First-principles data

crystal & space group & functional & remark & result \\
\hline
C$_{20}$H$_{20}$CoN$_{2}$O$_{8}$ & P$\bar{1}$ & r2SCAN+rVV10 & - & elastic stiffness C11 29.9 GPa; elastic stiffness C12 13.4 GPa; elastic stiffness C13 17.8 GPa; elastic stiffness C22 26.3 GPa; elastic stiffness C23 25.8 GPa; elastic stiffness C33 83.6 GPa \\
La$_{3}$YCu$_{4}$ & P4/mmm & r²SCAN & - & elastic stiffness C11 91.1 GPa; elastic stiffness C12 43.3 GPa; elastic stiffness C13 45.1 GPa; elastic stiffness C33 97.2 GPa; elastic stiffness C44 22.3 GPa; elastic stiffness C66 27.1 GPa \\
SrWN$_{3}$ & P1 & r²SCAN & - & elastic stiffness C24 30.1 GPa; elastic stiffness C25 1.9 GPa; elastic stiffness C26 10.1 GPa; elastic stiffness C34 33.1 GPa; elastic stiffness C35 27.4 GPa; elastic stiffness C36 -6.5 GPa \\
ZrPt5Ga & P4/mmm & r²SCAN & - & elastic stiffness C11 315 GPa; elastic stiffness C12 174 GPa; elastic stiffness C13 161 GPa; elastic stiffness C33 290 GPa; elastic stiffness C44 95.3 GPa; elastic stiffness C66 124 GPa \\
La$_{2}$RhCuGe$_{2}$ & P$\bar{6}$m2 & r²SCAN & - & elastic stiffness C11 143 GPa; elastic stiffness C12 99.5 GPa; elastic stiffness C13 58.4 GPa; elastic stiffness C33 117 GPa; elastic stiffness C44 26.5 GPa \\
ZrOF$_{2}$ & Pca2$_{1}$ & r2SCAN+rVV10 & elastically unstable & elastic stiffness C44 -4.2 GPa; elastic stiffness C55 82.7 GPa; elastic stiffness C66 -8.6 GPa \\
MgHf2Zr3N6 & C2/m & r²SCAN & - & elastic stiffness C44 182 GPa; elastic stiffness C55 185 GPa; elastic stiffness C66 171 GPa; elastic stiffness C15 -23.3 GPa; elastic stiffness C25 24.1 GPa; elastic stiffness C35 -1.3 GPa \\
CsSO3F & P21/c & r²SCAN & - & elastic stiffness C44 6.6 GPa; elastic stiffness C55 7.4 GPa; elastic stiffness C66 8.2 GPa; elastic stiffness C15 0.2 GPa; elastic stiffness C25 -0.7 GPa; elastic stiffness C35 -3.2 GPa \\